Computed values

Q: What does PBEsol give for FeNi3B2 in Fmm2?
A: The average distance from Ni to its 15 nearest neighbors is 2.451 Å.